| Crystal | Space group | Case | Functional | Remark | Result |
|---|---|---|---|---|---|
| bond scission in MoO2* giving MoO* + O* on Si-terminated tetragonal MoSi2(112) after adsorption of an additional 16.9 Si atoms nm⁻² | - | 1.24 nm² cell | optB88-vdW//rev-vdW-DF2 | the same calculation in rev-vdW-DF2 missed its lab check on clean surfaces' barriers; the layer has a lower arrangement that the search missed; the barrier may be far too high, as the path may not begin at the reactant's lowest pose; the surface itself rearranges; counts from the reactant's rearranged layer; the clean surface was searched harder than the layer; no saddle was found on the path | coverage-induced shift of the proposed path's energy maximum (vs. clean surface, gas-phase reference) -0.07 eV |
| otherwise Cl-covered Ge(001) with a (2×1) reconstruction | - | reaction Si3H8(g) → Si2H5* + SiH3* (dissociative adsorption) at the two atoms of one dimer (bare Ge and bare Ge), 2.56 nm² cell | transition-state theory on rev-vdW-DF2//r²SCAN+rVV10 | r2SCAN+rVV10 missed its lab check on barriers; one fragment hasn't reached its own site | log10 of the gas-surface reaction rate in s⁻¹ per free site at a reactant gas pressure of 1 Torr and 300 °C 2.6; log10 of the gas-surface reaction rate in s⁻¹ per free site at a reactant gas pressure of 1 Torr and 400 °C 2.2; log10 of the gas-surface reaction rate in s⁻¹ per free site at a reactant gas pressure of 1 Torr and 500 °C 1.8; log10 k_ads→TS (k in s⁻¹) at 300 °C 8.4; log10 k_ads→TS (k in s⁻¹) at 400 °C 8.9; log10 k_ads→TS (k in s⁻¹) at 500 °C 9.2 |
| AlN(0001) with 0.75 ML NH2 + 0.25 ML NH3 on the surface Al atoms | - | (2,4-dimethylpentadienyl)(ethylcyclopentadienyl)ruthenium adsorbed, 1.00 nm² cell | ωB97M-V//r²SCAN+rVV10 | not checked against measurements; crowded by its periodic images; the polar slab has an unscreened field | E_ads of the molecule (negative = bound) -0.92 eV |
| the reactant complex of the gas-phase abstraction Zn(C2H5)2 + Cl → Zn(C2H4)(C2H5) + HCl | - | doublet | r²SCAN-D4//ωB97X-D3(BJ) | not checked against measurements | ΔH_298 with respect to the isolated reactants -232.3 kJ/mol |
| a-InGaZnO (In:Ga:Zn = 10:1:1) | - | In atom (bonded to 6 O; 2.60 Å from the defect) at interstitial H (charge -1; as a hydroxyl; nearest metals In at 2.6 Å, In at 2.6 Å, In at 2.6 Å, In at 2.7 Å and In at 3.4 Å) | LAK on r²SCAN geometries | such values missed their lab check, which had only other elements; a learned potential made the glass; it may ionize in a larger cell; metals trap two of the electrons, and in HSE06 such forms are almost never as stable as charge +1 | ¹¹⁵In quadrupolar coupling constant C_Q 112 MHz |
| cubic BN | - | Zn on B's site, charge -1, no free-carrier scattering, 1e20 defects/cm³ | PBEsol (partly with r²SCAN force constants) + T-matrix and Boltzmann transport | the same calculation in r2SCAN missed its lab check on dopants that give free carriers; the defect's scattering is probably a little low | lattice thermal conductivity suppression (1 − κL/κL,0) at 300 K 59 %; additional thermal resistivity at 300 K 1.6 m K/kW |
| SiO2(101) (α-cristobalite, single SiOH: 4.9 nm⁻²) | - | surface O atom (bonded to Si, and to Hf of the adsorbate; 0.3 Å below the adsorbate-free surface's top heavy atom) beside the adsorbed product of the step O-Hf(NEtMe)3* + tBuOH → O-Hf(NEtMe)2(OtBu)* + HNEtMe (earlier: Hf(NEtMe)4 binds at O-H and loses NEtMe as HNEtMe), coverage 0.61 per nm² | r²SCAN+rVV10 | the product may have lower forms | r(O-Si) 1.59 angstrom; O–Hf bond length to the adsorbate 1.98 angstrom |
| rutile TiO2 with 1 Hf for Ti in 8 formula units | - | (110) film clamped to the lattice of SnO2, space group Cm, the ideal rutile cell's axes a ≤ b | PBEsol on r²SCAN+rVV10 geometries | not checked against measurements; functionals give different space groups; for one orientation of the dopants | average BEC of Ti along a 5.64 e; average Born effective charge of Ti along the b axis 5.64 e; mean titanium Born dynamical charge along c 6.28 e; average BEC of Hf along a 5.90 e; average Born effective charge of Hf along the b axis 5.90 e; mean hafnium Born dynamical charge along c 7.24 e |
| copper cluster (n = 5) on a bare TaC(100) substrate | - | unreacted with the surface | RPBE | the same calculation in r2SCAN+rVV10 missed its lab check | energy of the heaped or upright form less the flat-lying form -0.17 eV |
| CoSi2(111) (bare, Si-Co-Si termination) | - | Zr atom (bonded to 4 N, and to 3 Co of the surface) of intact adsorbed Zr(NEtMe)4, coverage 0.91 per nm² | r²SCAN+rVV10 | - | Zr-N bond length (min) 2.12 angstrom; largest bonded Zr–N distance 2.34 angstrom; length of the shortest bond from zirconium to surface cobalt 3.23 angstrom; maximum bond length r_max(Zr–Co_surf) 3.28 angstrom; vertical position with respect to the top non-H surface atom prior to adsorption 1.9 angstrom |
| amorphous silicon oxycarbide with 9% C and no H (modelled as Si42C10O64) | - | reaction Si-O + H2O → Si-OH + H-O of one molecule with one Si-O bond, at one 1.68 Å bond picked for a low transition state and for a low product, with the attacked Si bonded to 3 O and 1 C, and the leaving O to 2 Si at an angle of 125° to the bond | PBE0-D3(BJ) on r²SCAN+rVV10 geometries | barely checked against measurements; the glass is a bond-switching model; probably about 0.2 eV too low, to judge by coupled cluster on molecules | energy of the transition state with respect to the separated reactants (free molecule and glass) -0.15 eV; activation barrier ΔE‡ referenced to the molecule's most stable precursor state at the bond 0.33 eV |
| bare (100) face of TiN | - | MoF6 adsorbed on a full inhibitor layer of 3-hexyne (bound by hexyne → C6H9* + ½ H2; 2.8 per nm²), 1.78 nm² cell | r²SCAN+rVV10 | not checked against measurements; its electronic state is in doubt | E_ads of the molecule (negative = bound) -4.06 eV |
| VN | P-6m2 | dissolved Co, rich limits set by the pure elements or spontaneous vacancies, ignoring other compounds | RPBE on r²SCAN geometries | the same calculation in r2SCAN missed its lab check; this route is in doubt | equilibrium Ea for N-vacancy-assisted diffusion from the ground-state site, V-rich 4.65 eV; equilibrium activation energy Q for diffusion via N vacancies in the N-rich limit, measured from its lowest-energy site 10.48 eV |
| vitreous Si3N4 | - | one Kr atom, at one cell's bottleneck, in a ring of 6 Si and 6 N atoms, centred 1.71 Å from the nearest atom of the undisturbed glass, closest contact Kr to N 2.45 Å | rev-vdW-DF2 on r²SCAN+rVV10 geometries | not checked against measurements; a learned potential made the glass; bonds of the glass change | percolation barrier for permeation through the glass, measured from the free gas 8.19 eV; energy barrier for diffusion along the easiest path through the glass (highest point minus lowest-energy site) 6.56 eV |
| a-InGaZnO (In:Ga:Zn = 5:1:3) | - | O atom (of a hydroxyl; neighbours Zn at 2.03 Å (which has 4 O), In at 2.36 Å (6 O), In at 2.39 Å (6 O); H at 0.969 Å; 0.97 Å from the defect) at interstitial H (charge +1; as a hydroxyl; nearest metals Zn at 2.4 Å, In at 2.7 Å, Ga at 2.8 Å, In at 2.8 Å and Zn at 3.0 Å), 1 eV broadening, energy scale calibrated to ZnO's measured peak | r²SCAN with half a core hole | not checked against measurements; a learned potential made the glass | O K-edge σ_abs at peak 1 of 2 1.12 Mb; cross section at the 2nd of 2 maxima in the O K-edge NEXAFS 1.13 Mb |
| gaseous Sn(NH2)3 | - | name: triamidotin | ωB97M-V without VV10//ωB97X-D3(BJ) | - | magnitude of the dipole moment 2.19 D |
| bare (110) face of RuAl | - | surface Ru atom (bonded to H, 6 Al and 4 Ru, and to Si of the adsorbate; 0.1 Å above the adsorbate-free surface's top heavy atom) beside reacted SiH2 (split into SiH (on Ru) and H (on Ru)), coverage 1.00 per nm² | PBEsol ΔSCF on r²SCAN+rVV10 geometries | its lab check passed, but had no case like this; other products may be lower | Ru 3d5/2 binding energy shift relative to the substrate peak 0.33 eV |
| native copper oxide modeled as Cu2O(100) with 5.6 bridging OH nm⁻² | - | ethanol adsorbed, 1.43 nm² cell | HSE06-D3(BJ)//r²SCAN+rVV10 | not checked against measurements | E_ads of the molecule (negative = bound) -0.74 eV |
| gas-phase reaction GaCp3 + H2O → GaCp2(OH) + CpH | - | - | PBE0-D3(BJ) | not checked against measurements | ΔH_298K for the reaction -5.0 kJ/mol; reaction entropy ΔSr (298 K, 1 bar) 28 J/(mol K) |
| amorphous In-Ga-Zn oxide (In:Ga:Zn = 3:1:1) | - | O atom (neighbours Zn at 1.91 Å (which has 4 O), In at 2.10 Å (6 O), In at 2.14 Å (5 O); 2.8 Å from the defect) at interstitial H (charge -1; as H on metal; nearest metals Zn at 1.7 Å, In at 1.9 Å, Zn at 2.3 Å, In at 2.7 Å and In at 3.3 Å) | DFT-r2SCAN | not checked against measurements; a learned potential made the glass; usually not the lowest form at this charge; includes a lasting rearrangement of the glass; without the cell's charged background, about 0.2 eV higher per unit of positive charge; with the core hole its sign may differ | O 1s BE shift (initial state only) vs. mean O BE of the defect-free film -0.70 eV; O 1s BE shift (initial state only, same atom, defective minus pristine) -0.26 eV |
| copper dialuminide | No. 140 | free-standing (110) slab, 0.57 nm thick,, 5 atomic layers, both faces Al-terminated and cut 1.35 Å above the next Al layer, with 4.9 Cl atoms/nm² adsorbed in an ordered layer on the top face | RPBE on rescaled r²SCAN geometries | this method missed its lab check on elements' work functions | average work function of the top and bottom surfaces 4.41 eV |
| ZrCo3B2 | R-3m | r2SCAN structure | HSE06 + Boltzmann transport with a constant mean free path | not checked against measurements | transverse orbital magnetoresistance Δρ/ρ at Bλ = 100 T nm (averaged over three axes) 1.6 %; transverse orbital magnetoresistance Δρ/ρ at Bλ = 1000 T nm (averaged over three axes) 35 %; orbital magnetoresistance with field parallel to current (average of three axes, B times mean free path = 100 T nm) 0.78 %; orbital magnetoresistance with field parallel to current (average of three axes, B times mean free path = 1000 T nm) 13 % |
| free-standing (112) slab of tetragonal (P42/nmc) ZrO2 with 8 cation layers | - | indexed on a 3.6 × 3.6 × 5.2 Å cell, with 3 × (O replaced by NH) on each face per 37 Å² cell | r²SCAN+rVV10 | the same calculation in HSE06 missed its lab check; sensitive to the arrangement of H; the k-mesh can miss a band edge | ionization energy (IE) from the bulk VBM to the mean vacuum level of the two faces 5.57 eV |
| neutral Be atom interacting with a neutral Ca atom in vacuum | - | lowest electronic state found, relative to the separate atoms | scalar-relativistic PBE0 | not checked against measurements | two-body interaction energy at 1.3 Å separation 9.588 eV; two-body interaction energy at 1.4 Å separation 7.316 eV; two-body interaction energy at 1.5 Å separation 5.741 eV; two-body interaction energy at 1.6 Å separation 4.558 eV; two-body interaction energy at 1.8 Å separation 2.879 eV; two-body interaction energy at 2 Å separation 1.861 eV |